r²SCAN run on rhombohedral Au31NaS16(01-12) slab (No. 166) (remark: perhaps lowered by a distortion) finished: specific surface energy = 0.47 J m-2
r²SCAN run on hexagonal MgN3Zr4(0001) slab (No. 194) finished: specific surface energy = 1.31 J m-2
r²SCAN+rVV10 run on tetragonal Ag2AlInSe4(110) slab (No. 82) finished: specific surface energy = 0.77 J m-2
r²SCAN run on orthorhombic B2LuOs(210) slab (No. 62) finished: specific surface energy = 2.26 J m-2
r²SCAN+rVV10 run on triclinic Ag2HgSSe3Sn(101) slab (No. 1) (remark: perhaps lowered by a distortion) finished: specific surface energy = 0.41 J m-2
r²SCAN run on hexagonal Ir3Ni2Sr(10-10) slab (No. 191), no spin finished: specific surface energy = 1.96 J m-2
r²SCAN run on tetragonal Ag2MgSnTe4(001) slab (No. 121) (remark: may be polar) finished: specific surface energy = 0.65 J m-2
r²SCAN run on orthorhombic Al2AsRh5(001) slab (No. 55) finished: specific surface energy = 2.00 J m-2
r²SCAN run on ZnWO4 (P2/c), (010) surface finished: specific surface energy = 0.47 J m-2
r²SCAN+rVV10 run on monoclinic Ge4STe3(100) slab (No. 13) finished: specific surface energy = 0.35 J m-2
r²SCAN+rVV10 run on tetragonal AuPrSb2(112) slab (No. 129) finished: specific surface energy = 0.90 J m-2
r²SCAN run on monoclinic Sn2Te5(112) slab (No. 12) finished: specific surface energy = 0.18 J m-2
r²SCAN+rVV10 run on monoclinic GeNi2Si(001) slab (No. 11), no spin finished: specific surface energy = 1.73 J m-2
r²SCAN run on tetragonal Cd2HgMgTe4(101) slab (No. 121) finished: specific surface energy = 0.37 J m-2
r²SCAN run on rock salt scandium monoselenide(100) slab finished: specific surface energy = 0.44 J m-2
r²SCAN run on tetragonal NiPdTe(001) slab (No. 129), no spin finished: specific surface energy = 0.45 J m-2
r²SCAN run on hexagonal B3Rh7(11-20) slab (No. 186) finished: specific surface energy = 2.27 J m-2
r²SCAN run on Zr13Zn2 (P-1), (101) surface finished: specific surface energy = 1.69 J m-2
r²SCAN+U run on triclinic Fe9O24Ti7(110) slab (No. 1) finished: specific surface energy = 0.82 J m-2
r²SCAN run on orthorhombic MgNi2P(111) slab (No. 62), no spin finished: specific surface energy = 1.41 J m-2
r²SCAN+rVV10 run on orthorhombic BBaBiO4(201) slab (No. 62) finished: specific surface energy = 0.59 J m-2
r²SCAN run on Heusler Co2MnSn(210) slab finished: specific surface energy = 1.87 J m-2
r²SCAN run on mu-Fe7Ta6(0001) slab finished: specific surface energy = 2.90 J m-2
PBEsol run on TiTa8 (I4/mmm), (110) surface finished: specific surface energy = 2.47 J m-2
r²SCAN run on olivine-type CaGaO4Y(121) slab (remark: may be polar) finished: specific surface energy = 1.48 J m-2
r²SCAN run on orthorhombic F4Na2Ni(010) slab (No. 55) finished: specific surface energy = 0.69 J m-2
r²SCAN run on cubic GdNi2(100) slab (No. 227) finished: specific surface energy = 1.51 J m-2
r²SCAN+rVV10 run on P4O6 (P21/m), (120) surface finished: specific surface energy = 0.16 J m-2
r²SCAN run on cubic InPdY2(211) slab (No. 225) finished: specific surface energy = 1.11 J m-2
r²SCAN run on monoclinic Cu3Li4Ni3O16Te2(010) slab (No. 5) (remark: may be polar) finished: specific surface energy = 1.31 J m-2
r²SCAN run on monoclinic Cu2Ga2SSe3(11-1) slab (No. 5) finished: specific surface energy = 0.44 J m-2
r²SCAN run on tetragonal AgCuSiTe4Zn(001) slab (No. 82) (remark: may be polar) finished: specific surface energy = 0.82 J m-2